Within SevenNet-0 (machine-learned potential), LuBiO4 (space group P21/c) is found to have an arithmetic mean of the Voigt and Reuss shear moduli of 41.34 GPa, a VRH-averaged elastic modulus E of 107.9 GPa, a Hill-averaged Poisson ratio of 0.305, a vL (polycrystal) of 4.059 km s⁻¹, a shear sound speed (polycrystalline) of 2.151 km s⁻¹ and a θD from elastic constants of 297.9 K. Ga4Al2N3AsP2 (space group R3) was studied in SevenNet-l3i5 (machine-learned potential), where its arithmetic mean of the Voigt and Reuss shear moduli equals 25.90 GPa, its VRH-averaged elastic modulus E equals 69.84 GPa, its elastic modulus C11 equals 101.2 GPa, its elastic modulus C12 equals 56.09 GPa, its elastic modulus C13 equals 57.16 GPa and its elastic modulus C33 equals 163.3 GPa. Within DFT-HSE06, AgAlSiSe4 (space group I-4) is found to have an arithmetic mean of the Voigt and Reuss shear moduli of 19.74 GPa, a VRH-averaged elastic modulus E of 49.81 GPa, an elastic modulus C11 of 53.12 GPa, an elastic modulus C12 of 19.14 GPa, an elastic modulus C13 of 29.81 GPa and an elastic modulus C33 of 51.41 GPa. CaIrP (space group I41md) was studied in SevenNet-l3i5 (machine-learned potential), where its arithmetic mean of the Voigt and Reuss shear moduli equals 24.41 GPa, its VRH-averaged elastic modulus E equals 68.28 GPa, its elastic modulus C11 equals 133.5 GPa, its elastic modulus C12 equals 80.06 GPa, its elastic modulus C13 equals 113.3 GPa and its elastic modulus C33 equals 187.4 GPa. TiMn3Co4 (space group Im-3m) was studied in PET-OMat-S (machine-learned potential), where its arithmetic mean of the Voigt and Reuss shear moduli equals 94.88 GPa, its VRH-averaged elastic modulus E equals 241.1 GPa, its highest zone-center phonon frequency of the computed cell equals 292.1 cm-1, its E_mix (ref. TiCo and MnCo, both Pm-3m) equals -60.76 meV per atom, its Hill-averaged Poisson ratio equals 0.271 and its vL (polycrystal) equals 6.246 km s⁻¹. Mg3Zn8Al (space group R3m) was studied in PET-OMat-S (machine-learned potential), where its arithmetic mean of the Voigt and Reuss shear moduli equals 15.75 GPa, its VRH-averaged elastic modulus E equals 43.65 GPa, its elastic modulus C11 equals 90.22 GPa, its elastic modulus C12 equals 52.38 GPa, its elastic modulus C13 equals 48.57 GPa and its elastic modulus C33 equals 95.10 GPa. Within MACE-MPA-0 (machine-learned potential), La2Ta2O5Se2 (space group I4/mmm) is found to have an arithmetic mean of the Voigt and Reuss shear moduli of 38.88 GPa, a VRH-averaged elastic modulus E of 100.2 GPa, an elastic modulus C11 of 217.1 GPa, an elastic modulus C12 of 70.12 GPa, an elastic modulus C13 of 36.42 GPa and an elastic modulus C33 of 82.70 GPa. Na3CrO4 (space group I-42m) was studied in PET-OMat-S (machine-learned potential), where its arithmetic mean of the Voigt and Reuss shear moduli equals 16.99 GPa, its VRH-averaged elastic modulus E equals 45.54 GPa, its elastic modulus C11 equals 66.91 GPa, its elastic modulus C12 equals 35.99 GPa, its elastic modulus C13 equals 41.73 GPa and its elastic modulus C33 equals 55.29 GPa. Within SevenNet-l3i5 (machine-learned potential), Rb2MgSnTe4 (space group I-42m) is found to have an arithmetic mean of the Voigt and Reuss shear moduli of 5.24 GPa, a VRH-averaged elastic modulus E of 14.16 GPa, an elastic modulus C11 of 24.05 GPa, an elastic modulus C12 of 10.85 GPa, an elastic modulus C13 of 9.17 GPa and an elastic modulus C33 of 36.93 GPa. Ta8BP3 (space group P422) was studied in PET-MAD-S 1.6 (machine-learned potential), where its arithmetic mean of the Voigt and Reuss shear moduli equals 131.0 GPa, its VRH-averaged elastic modulus E equals 327.7 GPa, its highest zone-center phonon frequency of the computed cell equals 502.2 cm-1, its E_mix (ref. Ta2B and Ta2P, both I4/mcm) equals -32.92 meV per atom, its Hill-averaged Poisson ratio equals 0.251 and its vL (polycrystal) equals 5.212 km s⁻¹. In4AlP4Sb (space group Imm2) was studied in DFT-PBEsol, where its arithmetic mean of the Voigt and Reuss shear moduli equals 30.12 GPa, its VRH-averaged elastic modulus E equals 78.14 GPa, its Hill-averaged Poisson ratio equals 0.297, its Vickers hardness HV from an empirical formula equals 4.549 GPa and its vL (polycrystal) equals 4.714 km s⁻¹. CsRbH2Cl4 (space group I422) was studied in PET-MAD-S 1.6 (machine-learned potential), where its arithmetic mean of the Voigt and Reuss shear moduli equals 6.40 GPa, its VRH-averaged elastic modulus E equals 16.68 GPa, its elastic modulus C11 equals 22.46 GPa, its elastic modulus C12 equals 11.59 GPa, its elastic modulus C13 equals 10.28 GPa and its elastic modulus C33 equals 18.36 GPa. Within MACE-MPA-0 (machine-learned potential), YTaN2O (space group Pmc21) is found to have an arithmetic mean of the Voigt and Reuss shear moduli of 50.18 GPa, a VRH-averaged elastic modulus E of 132.2 GPa, a highest zone-center phonon frequency of the computed cell of 737.2 cm-1, a Hill-averaged Poisson ratio of 0.317, a vL (polycrystal) of 4.867 km s⁻¹ and a shear sound speed (polycrystalline) of 2.519 km s⁻¹. Cd3Zn2SeTe4 (space group Imm2) was studied in PET-MAD-S 1.6 (machine-learned potential), where its arithmetic mean of the Voigt and Reuss shear moduli equals 17.53 GPa, its VRH-averaged elastic modulus E equals 46.31 GPa, its Hill-averaged Poisson ratio equals 0.320, its vL (polycrystal) equals 3.429 km s⁻¹, its shear sound speed (polycrystalline) equals 1.763 km s⁻¹ and its θD from elastic constants equals 186.9 K. CoPt2Rh12 (space group I4/m) was studied in PET-OMat-S (machine-learned potential), where its arithmetic mean of the Voigt and Reuss shear moduli equals 131.5 GPa, its VRH-averaged elastic modulus E equals 332.2 GPa, its elastic modulus C11 equals 386.6 GPa, its elastic modulus C12 equals 147.2 GPa, its elastic modulus C13 equals 168.3 GPa and its elastic modulus C33 equals 365.9 GPa. Within PET-OMat-S+D3(BJ) (machine-learned potential), Ga5Al3Se5S3 (space group P3m1) is found to have an arithmetic mean of the Voigt and Reuss shear moduli of 20.84 GPa, a VRH-averaged elastic modulus E of 51.46 GPa, an elastic modulus C11 of 103.5 GPa, an elastic modulus C12 of 25.38 GPa, an elastic modulus C13 of 8.24 GPa and an elastic modulus C33 of 38.75 GPa. TiIr8 (space group I4/mmm) was studied in PET-OMat-S (machine-learned potential), where its arithmetic mean of the Voigt and Reuss shear moduli equals 177.4 GPa, its VRH-averaged elastic modulus E equals 446.0 GPa, its elastic modulus C11 equals 578.1 GPa, its elastic modulus C12 equals 118.5 GPa, its elastic modulus C13 equals 221.2 GPa and its elastic modulus C33 equals 470.2 GPa. Within MACE-MPA-0 (machine-learned potential), Ba2Sr3Ca4 (space group C2/m) is found to have an arithmetic mean of the Voigt and Reuss shear moduli of 5.64 GPa, a VRH-averaged elastic modulus E of 14.79 GPa, a Hill-averaged Poisson ratio of 0.311, a vL (polycrystal) of 2.854 km s⁻¹, a shear sound speed (polycrystalline) of 1.496 km s⁻¹ and a θD from elastic constants of 134.3 K. Within MACE-MPA-0 (machine-learned potential), MnCo5Ga4 (space group P4/mmm) is found to have an arithmetic mean of the Voigt and Reuss shear moduli of 86.51 GPa, a VRH-averaged elastic modulus E of 222.3 GPa, an elastic modulus C11 of 237.8 GPa, an elastic modulus C12 of 133.0 GPa, an elastic modulus C13 of 137.6 GPa and an elastic modulus C33 of 261.5 GPa. Within PET-OMat-S (machine-learned potential), Ti5VIr6 (space group Immm) is found to have an arithmetic mean of the Voigt and Reuss shear moduli of 93.83 GPa, a VRH-averaged elastic modulus E of 246.9 GPa, a Hill-averaged Poisson ratio of 0.316, a vL (polycrystal) of 5.096 km s⁻¹, a shear sound speed (polycrystalline) of 2.646 km s⁻¹ and a θD from elastic constants of 358.2 K. Within MACE-MPA-0 (machine-learned potential), InGa2Sb3 (space group Cmc21) is found to have an arithmetic mean of the Voigt and Reuss shear moduli of 23.74 GPa, a VRH-averaged elastic modulus E of 60.83 GPa, a Hill-averaged Poisson ratio of 0.281, a Vickers hardness HV from an empirical formula of 3.585 GPa, a vL (polycrystal) of 3.797 km s⁻¹ and a shear sound speed (polycrystalline) of 2.095 km s⁻¹. Ca2VO4 (space group Pbam) was studied in PET-OMat-S (machine-learned potential), where its arithmetic mean of the Voigt and Reuss shear moduli equals 71.18 GPa, its VRH-averaged elastic modulus E equals 180.2 GPa, its Hill-averaged Poisson ratio equals 0.266, its vL (polycrystal) equals 7.717 km s⁻¹, its shear sound speed (polycrystalline) equals 4.357 km s⁻¹ and its θD from elastic constants equals 624.3 K. Sr2ZrMnO6 (space group Fm-3m) was studied in DFT-HSE06 (remark: not the ground state), where its arithmetic mean of the Voigt and Reuss shear moduli equals 112.0 GPa, its VRH-averaged elastic modulus E equals 279.2 GPa, its elastic modulus C11 equals 361.6 GPa, its elastic modulus C12 equals 94.57 GPa, its elastic modulus C44 equals 99.57 GPa and its max. atomic spin moment ms equals 2.707 μ_B. AgGaS2O8 (space group C2/m) was studied in DFT-PBEsol, where its arithmetic mean of the Voigt and Reuss shear moduli equals 22.53 GPa, its VRH-averaged elastic modulus E equals 58.05 GPa, its Hill-averaged Poisson ratio equals 0.288, its vL (polycrystal) equals 4.301 km s⁻¹, its shear sound speed (polycrystalline) equals 2.347 km s⁻¹ and its θD from elastic constants equals 335.7 K.